Ba2SnSbO6 (I4/mmm), (102) surface by r²SCAN+rVV10 => specific surface energy 0.9 J m-2